Simulation summary

Ge2Sb2Se2TeS2 (space group Cm); DFT-PBEsol (remark: doubtful: it includes the strain energy of another functional's geometry); excess enthalpy over a mechanical mixture of Cm Ge₂Sb₂Se₂Te₃ and Cm Ge₂Sb₂Se₂S₃: 17.72 meV atom⁻¹
KNaSe (space group F4̄3m); B3LYP; calculated Eg: 3.32 eV
pyrite iron(II) disulfide; RPBE; calculated max. energy gap near EF: 0.463 eV; calculated energy separation between the highest filled and lowest empty states: 0.463 eV
V₂CN (space group P4/mmm), B-on-C substitution, B doping level: 25%; DFT (LDA); D(E) averaged from about 0.4 eV below to about 0.4 eV above EF: 0.612 states/eV per atom
ilmenite-type LiNbO3 (space group R-3), (0001) surface, 4.7 Å film; DFT-PBEsol; E_vac − E_CBM: 2.55 eV; vs experiment: LiNbO3 (R3c): electron affinity = 1.5 eV
NaLi3F4 (space group Pm-3m); DFT-r2SCAN; static dielectric constant κ: 19.4
Sb2Te3 (space group R-3m), sheet, 2 layers; DFT (LDA); E_vac − E_CBM: 4.57 eV
TlGaSeTe (space group R3m), two-dimensional (2D) nanosheet, 2L; DFT-PBEsol (remark: doubtful); work function: 4.61 eV
chalcostibite CuSbS2 (space group Pnma), (100) surface, 12.0 Å film; DFT-r2SCAN; ionization energy: 5.10 eV; vs experiment: CuSbS2 (Pnma): ionisation energy = 4.98 eV (XPS)
orthorhombic PdS2 (space group Pbca), sheet, 4 layers; rev-vdW-DF2; E_vac − E_CBM: 4.85 eV
WTeSe (space group Pm); r2SCAN+rVV10; formation enthalpy: -0.32 eV/atom
CrMnTe2 (space group P4/mmm); DFT-PBE; lowest zone-center optical phonon frequency (negative if imaginary): 46.17 cm^-1